Simulation summary

Calculations on BSc2 in #164 with MACE-MPA-0 (machine-learned potential) (remark: doubtful: it includes the strain energy of another functional's geometry) yield a formation energy per atom of -0.06 eV atom⁻¹.
With DFT-LDA, we obtain for Sc2RuIr in Fm-3m a formation energy per atom of -0.84 eV atom⁻¹.
With r2SCAN meta-GGA, we obtain for C3Mo3Ti2W in #156 a ρ_ab (phonon-limited, 300 K) of 22.16 μΩ-cm, a phonon-limited resistivity along the c axis at room temperature of 27.90 μΩ-cm, an electron-phonon coupling constant λ of 0.361 and an electron mean free path λ (300 K) of 6.181 nm.
With HSE06+BSE, we obtain for HfMgO3 in #12 a refractive index at 589 nm including excitonic effects of 2.035.
Calculations on Pt2S3Se2TaTe in #8 with rVV10 yield a bulk modulus B_0 of 43 GPa.
Calculations on Bi3Mn6S2Se in #12 with DFT-LDA yield a net spin moment of 2.12 μ_B/atom.
Calculations on HfSe2Te2Ti in #164 (+1.5% uniaxial strain along [11-20], other dimensions held) with rVV10 (remark: without LO-TO splitting) yield a highest optical phonon frequency at Γ of 246 cm-1.
Calculations on Ca3Cl3Sb in #221 with GW (G₀W₀@HSE06) yield a calculated electronic band gap of 4.05 eV.
Calculations on Cu2PS4 in #121 (-1.2% biaxial strain in the (001) plane) with MGGAC yield a D(E) averaged from about 0.2 eV below to about 0.2 eV above E_F of 0.988 states/eV per atom.
With HISS, we obtain for AlCu6Mo in #123 (on the lattice of MoNi6Al) a calculated electronic band gap of 0.00 eV.
Calculations on Br4K2RbTl in #10 (+2.4% biaxial strain in the (001) plane) with DFT (PBEsol) (remark: without LO-TO splitting) yield a highest optical phonon frequency at Γ of 123 cm-1.
With r2SCAN meta-GGA, we obtain for LaNiPtZn in #160 a basal-plane ρλ of 14.23 10⁻¹⁶ Ω m² and a (ρλ)_c of 24.78 10⁻¹⁶ Ω m².